Calculated properties

Q: What does ωB97M-V//ωB97X-D3(BJ) give for the gas-phase dissociation Mg(OH)(OEt)⁺ → Mg(OEt) + OH⁺ (remark: not checked against measurements)?
A: The dissociation energy D_0 is 8.66 eV.

Q: What does ωB97M-V//ωB97X-D3(BJ) give for the gas-phase dissociation InH2(SMe)⁻ → InH2 + SMe⁻ (remark: not checked against measurements)?
A: The dissociation energy D_0 is 2.03 eV.

Q: What does ωB97M-V//ωB97X-D3(BJ) give for the splitting of CuCl(OH2)⁺ in vacuum into neutral CuCl and the H2O cation (remark: not checked against measurements; the double hybrid and the other functionals disagree)?
A: The dissociation energy D_0 is 4.59 eV.

Task: estimate the ωB97M-V//ωB97X-D3(BJ) result for the gas-phase dissociation TiCpH⁺ → TiCp + H⁺ (remark: not checked against measurements; a ground state's spin is unsure).
Answer: dissociation energy D_0 10.09 eV